Simulation summary

When rhombohedral BiIn2Te2 in R-3m is calculated with r2SCAN+rVV10, the energy of formation is -0.33 eV per atom.
We ran r2SCAN on hexagonal GdNiIn in P-62m and found that its energy of formation is -0.51 eV per atom.
When orthorhombic Na2Mn3S4 in Ibam is calculated with r2SCAN+rVV10, the energy of formation is -1.15 eV per atom.
We ran HSEsol on trigonal Li4BaSrTe4 in P-3m1 and found that its energy of formation is -1.50 eV per atom.
In experiments on ZrH2 (I4/mmm), the formation enthalpy is -169 kJ/mol, or -0.5839 eV/atom (single crystal, 298 K). When tetragonal zirconium(II) hydride is calculated with PBE, the energy of formation is -0.57 eV per atom.
We ran r2SCAN+rVV10 on SrC2O2N2 in P21/c and found that its energy of formation is -1.33 eV per atom.
When cubic HgCr2Se4 (mercury chromium selenide) in Fd-3m is calculated with PBE, the energy of formation is -0.45 eV per atom.
When Pb2BiO2(PO4) in Cmc21 is calculated with r2SCAN, the energy of formation is -1.79 eV per atom.
We ran r2SCAN on monoclinic LiV3O6 in C2 and found that its energy of formation is -2.60 eV per atom.
We ran r2SCAN+U on orthorhombic CrSi2O5 in Imma and found that its energy of formation is -2.78 eV per atom.
We ran r2SCAN+rVV10 on tetragonal AgGaSi2As4 in I-4 and found that its energy of formation is -0.12 eV per atom.
When tetragonal SmMo2Si2C in P4/mmm is calculated with r2SCAN, the energy of formation is -0.49 eV per atom.
We ran r2SCAN on monoclinic Ba2Cr(BO3)2 in C2/m and found that its energy of formation is -2.79 eV per atom.
We ran r2SCAN on orthorhombic Mg(IO3)(IO4) in Pmn21 and found that its energy of formation is -0.72 eV per atom.
When orthorhombic YIrGe in Pnma is calculated with r2SCAN, the energy of formation is -1.02 eV per atom.
We ran r2SCAN+rVV10 on KH4Cl5 in I41md and found that its energy of formation is -0.94 eV per atom.
When monoclinic MgBe2Se3 in C2 is calculated with r2SCAN, the energy of formation is -1.06 eV per atom.
When B32 NaIn is calculated with PBE, the energy of formation is -0.16 eV per atom.
We ran r2SCAN on rhombohedral CaHgO2 in R-3m and found that its energy of formation is -1.93 eV per atom.
We ran r2SCAN on cubic LiMgNi2H6 in Fm-3m and found that its energy of formation is -0.27 eV per atom.
When CsOH·4H2O in P1 is calculated with PBE, the energy of formation is -1.10 eV per atom.
When cubic Ag3TaS4 in P-43m is calculated with r2SCAN+rVV10, the energy of formation is -0.52 eV per atom.
When cubic Sn6SiO8 in F-43m is calculated with r2SCAN, the energy of formation is -1.67 eV per atom.
We ran r2SCAN on Fe4Ni5Ge3 in P4/mmm and found that its energy of formation is -0.15 eV per atom.
When RbAgS in P-6m2 is calculated with r2SCAN+rVV10, the energy of formation is -0.77 eV per atom.
When BiCrO3 in I-42d is calculated with PBE+U, the energy of formation is -1.74 eV per atom.
When tetragonal CuMnCrO4 in P4122 is calculated with r2SCAN+U, the energy of formation is -1.81 eV per atom.
We ran r2SCAN on Th3PaAl4 in Pm and found that its energy of formation is -0.25 eV per atom.
We ran r2SCAN on rhombohedral Li3Fe5O12 in R3 and found that its energy of formation is -1.58 eV per atom.
We ran HSEsol on Cs2AgCl4 in P4/mmm and found that its energy of formation is -1.44 eV per atom.
When tetragonal KSrBi in P4/nmm is calculated with r2SCAN, the energy of formation is -0.84 eV per atom.
When tetragonal InBr2 (indium(II) bromide) in I41/a is calculated with r2SCAN, the energy of formation is -0.92 eV per atom.